First-principles data

crystal; space group; case; method; vacuum work function [eV]
WGaB; Cmcm; (010) slab; DFT-r2SCAN; 4.04
Ru₃Ga₂Al₂; I4/mmm; (001) slab; DFT-r2SCAN; 3.52
Y₂BiO₂; I4/mmm; (102) slab; DFT-r2SCAN; 3.58
CaLa₄O₆; C2/m; (131) slab; DFT-r2SCAN; 2.92
MnRhPdIn; P2₁/m; (001) slab; DFT-r2SCAN; 4.62
TiV₂Ru₂; I4/mmm; (116) slab; DFT-r2SCAN; 3.72
SmPd₂Al₃; P6/mmm; (112̄1) slab; DFT-r2SCAN; 4.11
Ru₂PtGa₃; Cmmm; (110) slab; DFT-r2SCAN; 4.50
Ni₈In₄MoTe₈; P6₃/mmc; (101̄0) slab; r2SCAN+rVV10; 4.41
RhNbO4; Cmmm; (010) surface; DFT-r2SCAN; 5.53
Mg₂MnN₂; Immm; (103) slab; r2SCAN+rVV10; 2.97
AgIrTe₄; P2/m; (100) slab; r2SCAN+rVV10; 5.23
CaBe₁₃; Fm3̄c; (100) slab; DFT-r2SCAN; 3.40
L21 Ru₂FeSn; -; (110) slab; DFT-r2SCAN; 4.47
Nd₂NiIn; Cmcm; (010) slab, no spin; DFT-PBEsol; 3.12
Hf₃Ta₂Si₃; P6₃/mcm; (112̄2) slab; DFT-r2SCAN; 3.94
NiRhBi₄; P2/m; (100) slab, no spin; r2SCAN+rVV10; 4.23
Mn3FeCo4; P4/mmm; (104) surface; DFT-r2SCAN; 4.43
FeSb2; I4/mcm; (110) surface; DFT-r2SCAN; 4.53
LaCo₃Pt₂; P6/mmm; (112̄1) slab; DFT-r2SCAN; 3.71
TiPd₇I; P1̄; (001) slab; r2SCAN+rVV10; 5.30
V3Ge5As; C2; (201) surface; DFT-r2SCAN; 4.38
Cs2PtGe2; Cmcm; (110) surface; r2SCAN+rVV10; 1.61
Ba2FeWO6; Fm-3m; (100) surface; DFT-r2SCAN; 1.30